Computed values

amorphous 2:3:1 indium-gallium-zinc oxide, H atom (of a hydroxyl; nearest O at 0.979 and 1.96 Å; its O has Ga at 1.91 Å (which has 5 O), In at 2.16 Å (6 O)) at interstitial H (charge +1; as a hydroxyl; nearest metals Ga at 2.4 Å, Ga at 2.7 Å, In at 2.7 Å, Zn at 2.8 Å and Ga at 2.9 Å) by r2SCAN (remark: such values missed their lab check, which had only other elements; a learned potential made the glass) -> C_Q (e²qQ/h) of ²H 0.252 MHz, EFG asymmetry parameter η 0.09
α-cristobalite SiO₂ (101) with silanol number αOH = 4.9 nm⁻² (single silanols), C atom (in C5H13O2Si; bonded to 2 H, C and Si) of the adsorbed product of the step O-H* + Si(nPr)(OMe)3 → O-Si(nPr)(OMe)2* + MeOH, θ = 0.61 nm⁻² by r2SCAN on r2SCAN+rVV10 geometries (remark: the product may have lower forms) -> Bader charge on C in the ground state -0.69 e, Bader charge of C with the core hole (hole charge included) -1.37 e, extra electrons in the adsorbate's Bader volumes with the core hole relative to the ground state (overestimate of charge transfer) 0.09
bare C54-TiSi2(001), surface Si atom (bonded to Si and 3 Ti, and to C of the adsorbate; 0.1 Å above the adsorbate-free surface's top heavy atom) beside intact adsorbed W(CO)6, coverage 0.64 per nm² by r2SCAN+rVV10 (remark: the thin slab distorts; the surface is metastable, as it has a lower form; at best metastable, as a reacted form is lower) -> Si-Si bond distance 2.56 angstrom, length of the shortest silicon–titanium bond 2.64 angstrom, longest Si–Ti bond length 2.89 angstrom, bond length between surface Si and adsorbate C 1.93 angstrom
non-crystalline InGaZnO₄, O atom (neighbours Ga at 1.86 Å (which has 5 O), In at 2.09 Å (5 O), In at 2.12 Å (5 O); 3.39 Å from the defect) at an O vacancy holding one H (charge -1; as H on metal; the missing O was bonded to 3 In and 1 Zn; nearest metals Zn at 1.6 Å, In at 2.0 Å, In at 2.3 Å, In at 2.5 Å and Ga at 3.6 Å) by HSE06 ΔSCF on r2SCAN geometries (remark: not checked against measurements; a learned potential made the glass; metals trap two of the electrons, and in HSE06 such forms are almost never as stable as charge +1; without the cell's charged background, about 0.2 eV higher per unit of positive charge) -> O 1s core-level binding energy shift relative to the O average in the defect-free film -0.40 eV
wurtzite Al0.67Sc0.33N with B on 16.7% of the cation sites, (0001) film at 0% biaxial strain, one quasi-random Al24Sc16B8N48 cell, single domain by r2SCAN (remark: the same calculation in r2SCAN+rVV10 missed its lab check) -> piezoelectric strain coefficient d33,f of a clamped thin film, normal to the film plane 11.50 pm/V
amorphous Al₂O₃ surface with an OH density of 7.2 nm⁻², tetrakis(dimethylamido)hafnium adsorbed on a full inhibitor layer of (dimethylamino)trimethylsilane (bound by SiMe3(NMe2) + H* → SiC3H9* + C2H7N; 2.7 per nm²), less one molecule per cell,, simulation cell cross-section 1.11 nm² by HSE06-D3(BJ)//r2SCAN+rVV10 (remark: not checked against measurements; one patch of a glass that a learned potential made; the slab has a lower form) -> molecular adsorption energy, E(surface + molecule) − E(surface) − E(molecule) -1.14 eV
bare copper(111) versus amorphous SiO₂, OH coverage 4.1 nm⁻², initial uptake of HfCl4 after the inhibitor acetylacetone (enol) (100 Pa; a layer with a one-molecule gap in each cell wherever it stays), precursor partial pressure 10 Pa by transition-state theory on rev-vdW-DF2//r2SCAN+rVV10 (no better than guessing on published processes) (remark: this method missed its lab check on sticking probabilities; first steps on ideal surfaces, not a film's selectivity; one patch of a glass that a learned potential made; the limits are for a further step that takes 1 s or no time; the slab has a lower form; this approach missed its lab check on selectivity; uptake on Cu(111) may be too high) -> lower limit of the common logarithm of the Cu(111)-to-SiO₂ uptake-rate ratio at 150 °C -8.7, lower limit of the common logarithm of the Cu(111)-to-SiO₂ uptake-rate ratio at 250 °C -9.8, lower limit of the common logarithm of the Cu(111)-to-SiO₂ uptake-rate ratio at 350 °C -10.1, upper bound on log10 of the uptake-rate ratio, Cu(111) to SiO₂, at 150 °C 0.1, upper bound on log10 of the uptake-rate ratio, Cu(111) to SiO₂, at 250 °C 0.4, upper bound on log10 of the uptake-rate ratio, Cu(111) to SiO₂, at 350 °C 0.9
bare (110) face of tungsten, reaction Et2S → C4H9S* + H* (by C-H scission; Et2S = diethyl sulfide), 1.13 nm² supercell, gas pressure 10 Pa by transition-state theory on optB88-vdW//r2SCAN+rVV10 (remark: r2SCAN+rVV10 missed its lab check on sticking probabilities) -> Arrhenius activation energy of the reaction from the adsorbed state at 250 °C 0.59 eV, common logarithm of the forward reaction rate coefficient (per second, from the adsorbed state) at 250 °C 6.4, lg(k_rev/s⁻¹), T = 250 °C 1.9, log10 of the reactive sticking coefficient at 250 °C 0.0
GaN, defect pair of a Ga vacancy and As on the N site, M_tot = 0 μ_B at q = -1, M_tot = 1 μ_B at q = -2 by HSE06 (remark: the same atoms are lower as another defect; one charge is never the lowest (negative U)) -> mass-weighted displacement ΔQ between charge states -1 and -2 2.27 amu^½ Å, largest single-atom relaxation between charge states -1 and -2 0.19 angstrom
Lu6MoSb2 in P-62m, r2SCAN structure by r2SCAN with spin–orbit coupling + Boltzmann transport with a constant mean free path (remark: the same calculation in r2SCAN missed its lab check; without dispersion, so weakly bound layers or chains may lie too far apart; a component's sign depends on the scattering that is assumed; so anisotropic that a polycrystal's value can lie far from the mean) -> low-field ordinary Hall constant at 295 K for a field applied along the a direction (positive if hole-like) -40.7 ×10⁻¹⁰ m³/C, RH (ordinary, B → 0, B ∥ c, T = 295 K, negative if electron-like) 38.3 ×10⁻¹⁰ m³/C, low-field ordinary Hall constant at 295 K, averaged over field directions (positive if hole-like) -14.4 ×10⁻¹⁰ m³/C
reaction RuCp2* → Ru(Cp)* + (Cp)* on Ru(10-11) by RPBE//rev-vdW-DF2 (remark: this method puts whole depositions too far uphill) -> ΔE of reaction with adsorbates at infinite separation -2.39 eV
C interstitial at the NiSi₂(111)/3C-SiC(111) coincidence interface with both sides Si-terminated, one solute per 1.13 nm² of interface, lattice-matched at 9:13 surface cells with a 13.9° twist, mismatch strain of 2.9% and 2.9% taken up by SiC by r2SCAN (remark: this method missed its lab check; an idealized interface, with no sites tried inside the SiC; the conductor would break within itself first) -> solute-induced change in the work of separation per solute atom in the Rice-Wang model, solute on the NiSi₂ side after fracture (negative = embrittling) 0.35 eV, W_sep(segregated) − W_sep(clean) per unit area, solute on the NiSi₂ fracture surface 0.05 J/m^2
HfAl in Cmcm, jump of one host Hf atom into a neighboring Hf vacancy, 3.28 Å jump with fractional vector 0.5, 0.17, 0.5 by LAK + a wind-force scattering model (remark: the same calculation in r2SCAN missed its lab check; its sign is often wrong in transition metals) -> electromigration wind-force coefficient K, Z*_wind × ρ, with j parallel to the jump vector (negative = force in the direction of electron flow) 22 micro-ohm cm
cubic Ta in #229, hydrogen atoms inserted at random interstitial positions, defect-to-lattice-site ratio 6.0:100 by r2SCAN on PBEsol geometries -> electronic density of states at the Fermi energy, N(EF) 1.1 states/(eV atom)
gas-phase ion-pair formation e⁻ + HfH(iPr)3 → HfH(iPr)2⁺ (rearranged) + iPr⁻ + e⁻ by PBE0-D3(BJ)//ωB97X-D3(BJ) (remark: not checked against measurements) -> thermodynamic energy threshold E_thr at 0 K 8.76 eV
cleavage of the Si–Ge bond by aqueous HF₂⁻ in the Si(GeH₃)(OH)₂-GeH₃ cluster model of SiGe, no further explicit waters, etchant at 1 mol/L, associative path by r2SCAN-D4/SMD//B3LYP-D4 (remark: this method missed its lab check; the change with temperature is unreliable; with so few waters the separated reactants lie too high, so the etchant seems too reactive; ωB97M-V's barriers for Ge and SiGe are far above those from measured etch rates) -> log10 of the pseudo-first-order Eyring rate constant per bond in s⁻¹ at 80 °C and 1 mol/L etchant 6.5
Ca-doped rocksalt GaN with 6.25% cation substitution and charge-compensating vacancies on 2.08% of the nitrogen sites, zero external stress, random alloy modelled by one Ga₄₅Ca₃N₄₇ SQS by PBEsol (remark: the same calculation in r2SCAN+rVV10 missed its lab check) -> relative energy with respect to the wurtzite phase 678.8 meV per formula unit
the aqueous cleavage of the Ga-Sb bond of Ga(OH)2(H2O)-SbH2 (a cluster model of GaSb) by HF, 3 further explicit waters, etchant at 1 mol/L, a path on which the metal first binds the new group by ωB97M-V/SMD//B3LYP-D4 (remark: this method missed its lab check; includes the metal's uptake of water; the metal may hold too few waters) -> ΔEel(separated reactants → reactant complex) -72.8 kJ mol⁻¹, electronic energy of the first transition state relative to the separated reactants (Ga-F forms, Ga-O breaks and 3 H transfers) -26.9 kJ/mol, electronic energy ΔE of intermediate 1 (bond unbroken, new ligand other than H₂O on the metal centre) with respect to the free reactants -92.2 kJ mol⁻¹, TS2 electronic energy (Ga-Sb bond breaks, vs. free reactants) 9.7 kJ mol⁻¹, electronic energy of the second intermediate relative to the separated reactants (with the bond broken and a new group other than water on the metal) 10.1 kJ/mol, electronic energy of TS3 (H transfer) relative to the separated reactants 26.8 kJ mol⁻¹
AlH(CH₃)₂(ads) → AlH(CH₃)(ads) + CH₃(ads) on θ-CuAl₂(001) (Al-terminated, Cu precoverage 21.9 nm⁻²), cell cross-section 1.46 nm^2 by harmonic transition-state theory on rev-vdW-DF2 (remark: this method missed its lab check on clean surfaces' barriers; the surface itself rearranges; the layer rearranges into a lower form than its reference; it may split as it lands; the layer has a lower arrangement that the search missed; counts from the reactant's rearranged layer; the top may be too high, as its layer is in a higher form than the reactant's; the layer is metastable) -> base-10 logarithm of the forward reaction rate constant in s⁻¹ at 200 °C 7.7, base-10 logarithm of the forward reaction rate constant in s⁻¹ at 300 °C 8.7, base-10 logarithm of the forward reaction rate constant in s⁻¹ at 400 °C 9.5
In-Zn-O in the amorphous phase (In:Zn at. ratio 5:1), O atom (neighbours In at 2.05 Å (which has 5 O), In at 2.10 Å (6 O), In at 2.19 Å (6 O); H at 2.28 Å; 2.28 Å from the defect) at interstitial H (charge -1; as H on metal; nearest metals In at 1.9 Å, In at 2.0 Å, In at 2.2 Å, In at 3.2 Å and Zn at 3.3 Å) by r2SCAN (remark: such values missed their lab check; a learned potential made the glass; usually not the lowest form at this charge; the sign means little, as η is near 1) -> NQCC C_Q for ¹⁷O 2.55 MHz, EFG asymmetry parameter η 0.94
gas-phase reaction Hf(N(CH3)2)3Cp + C6H5OH → Hf(OC6H5)(N(CH3)2)3 + CpH, second reactant: a molecular model of a phenolic hydroxyl; surface modeled: an oxidised carbon mask, or a resist by PW6B95-D3(BJ)//ωB97X-D3(BJ) (remark: not checked against measurements) -> molar reaction enthalpy ΔrH at T = 298 K 9.6 kJ mol⁻¹
polar orthorhombic (Pca21) Hf0.5Zr0.5O2 with Er on 6.25% of the cation sites and compensating vacancies on 1.56% of the O sites, (001) film at 0% biaxial strain, one quasi-random Hf15Zr15Er2O63 cell, single domain, axis 1 the long one and 3 along the polarization as counted from fluorite by r2SCAN+rVV10 (remark: not checked against measurements) -> piezoelectric constant e33 -1.40 C/m2, piezoelectric constant e31 -1.27 C/m2, piezoelectric constant e32 -1.55 C/m2, piezoelectric constant e15 -0.18 C/m2, piezoelectric constant e24 0.65 C/m2
layered hexagonal AlN alloyed with Ga (8.33% of the cation sublattice), flat layers imposed, zero external stress, random alloy modelled by one Al₄₄Ga₄N₄₈ SQS by r2SCAN -> a-axis lattice parameter 3.294 angstrom, c lattice parameter 4.184 angstrom
gas-phase silylation Mo(CH2CHCH2)Cp(CO)2 + Si2H6 → Mo(SiH3)Cp(CO)2 + SiH3CH2CHCH2 by PBE0-D3(BJ)//ωB97X-D3(BJ) (remark: not checked against measurements) -> molar reaction enthalpy ΔrH at T = 298 K 48.7 kJ mol⁻¹
amorphous 2:1:2 indium-gallium-zinc oxide, O atom (of a hydroxyl; neighbours Zn at 1.93 Å (which has 4 O), Zn at 2.07 Å (4 O), In at 2.43 Å (5 O); H at 0.979 Å; 0.98 Å from the defect) at interstitial H (charge +1; as a hydroxyl; nearest metals Zn at 2.4 Å, Zn at 2.5 Å, In at 2.8 Å, Ga at 3.0 Å and In at 3.1 Å) by LAK with a full core hole on r2SCAN geometries (remark: such values missed their lab check; a learned potential made the glass) -> chemical shift of the O K absorption edge onset vs. the same atom with the defect absent 2.15 eV, ΔE_centroid (O K-edge XAS, relative to the same atom without the defect) 0.77 eV
aqueous cleavage of the P-O bond of PO(OH)2-OPO(OH)2 (a cluster model of phosphosilicate glass) by HF with H3O⁺, 1 M pre-complexed etchant, +3 explicit H2O, associative route by ωB97M-V/C-PCM//B3LYP-D4 (remark: this method missed its lab check; the change with temperature is unreliable) -> log₁₀(k_TST/s⁻¹) per bond (80 °C, [preassociated etchant] = 1 M) -0.1
β-Si₃N₄, defect pair of an interstitial H atom and B on the Si site, total spin moment of 1 μB in the -1 charge state and 0 μB in the -2 charge state, with a metastable structure in the -1 charge state by r2SCAN (remark: it has rearranged away from the named sites; one charge is never the lowest (negative U); the pair isn't bound at some charges; the carrier changes its orbital on the way; such barriers missed their lab check, and real ones can be far lower) -> height of the crossing point above the initial-state minimum in the configuration coordinate diagram, electron capture at q = -1 1.63 eV, Marcus barrier for conduction-band electron capture by the -1 charge state 2.25 eV, Marcus-theory energy barrier to hole capture, initial charge -2 0.22 eV
amorphous 1:1:2 indium-gallium-zinc oxide, Zn atom (bonded to 4 O; 3.30 Å from the defect) at interstitial H (charge -1; as H on metal; nearest metals Ga at 1.6 Å, Zn at 2.1 Å, Zn at 3.0 Å, In at 3.2 Å and Zn at 3.3 Å) by LAK on r2SCAN geometries (remark: such values missed their lab check; a learned potential made the glass; usually not the lowest form at this charge; includes a lasting rearrangement of the glass) -> zinc-67 quadrupolar coupling C_Q 13.2 MHz
CHCCHC adsorbed on Cu(111) by RPBE//rev-vdW-DF2 (remark: the same calculation in rev-vdW-DF2 missed its lab check) -> energy of formation from CH₄(g) and H₂(g) 8.82 eV
elementary step Al(CH₃)₂Cl* + * → Al(CH₃)Cl* + CH₃* on Ni(111) by r2SCAN+rVV10//rev-vdW-DF2 (remark: this method puts whole depositions too far uphill; a bond is so stretched that an adsorbate may be little more than its pieces; a pose with a barely broken bond is lower) -> ΔE of reaction with adsorbates at infinite separation -0.39 eV
interstitial H near SiO₂ on Si-strained Si₀.₅Ge₀.₅(001), 0.4 Å into the amorphous SiO2 from interface 1, bonded to 1 Si at charge +1, bonded to 1 Si at charge -1, Fermi level at the VBM of Si0.5Ge0.5, against H2 molecules by HSE06 (remark: one site in one model; includes a wider rearrangement of the stack; not checked against measurements) -> formation energy (q = -1) 1.09 eV
amorphous In-Ga-Zn oxide (In:Ga:Zn = 3:1:2), In atom (bonded to 6 O; 3.86 Å from the defect) at an O vacancy holding one H (charge +1; as H on metal; the missing O was bonded to 3 In; nearest metals In at 2.0 Å, In at 2.0 Å, In at 2.2 Å, Ga at 3.5 Å and Zn at 3.7 Å) by r2SCAN (remark: not checked against measurements; a learned potential made the glass; without the cell's charged background, about 0.2 eV higher per unit of positive charge; with the core hole its sign may differ) -> initial-state In 1s core-level binding energy shift relative to the In average in the defect-free film 0.18 eV, In 1s binding energy shift in the initial-state approximation, relative to the same atom without the defect 0.15 eV